Task: estimate the HSE06@PBE result for tetragonal HfZrO$_4$ (HZO) [#115] (at 3 GPa).
Answer: theoretical smallest direct gap 6.447 eV

Task: estimate the PBE+U result for monoclinic CaNi$_4$O$_7$ (calcium nickel oxide) [#15].
Answer: volume 13.2 Å³ per atom

Q: What does PBEsol give for cubic Ba$_2$NiMoSe$_6$ (barium nickel molybdenum selenide) [#225]?
A: The formation energy is -0.83 eV per atom.

Task: estimate the rSCAN result for monoclinic TaNb$_5$AsP$_5$ [#8] (+1.5% shear strain between [001] and [010]).
Answer: density of states within about 0.4 eV of the Fermi level 0.226 states/eV per atom

Q: What does PBEsol give for cubic Ba$_2$LaAsO$_6$ [#225]?
A: The formation energy is -2.64 eV per atom.

Q: What does HSE06 give for monoclinic In$_3$AlSb$_3$As [#6] (+3.6% uniaxial strain along [010]) (remark: doubtful: the gap is so narrow that the bands may be crossed or inverted)?
A: The theoretical band gap is 0.11 eV.

Task: estimate the PBEsol result for orthorhombic Ge$_3$Si$_3$C$_2$ [#25] (+3.6% biaxial strain in the (001) plane, other dimensions held).
Answer: density of states within about 0.4 eV of the Fermi level 0.146 states/eV per atom and mean in-plane stress, positive in tension 8.233 GPa

Task: estimate the PBE result for tetragonal GeBiGaTe$_4$ [#119].
Answer: density 6.384 g/cm³, mean distance to the nearest neighbour 2.854 Å, lattice constant a 6.129 Å, lattice constant c 11.93 Å and mean distance from the Ga site to its 6 nearest neighbours 2.966 Å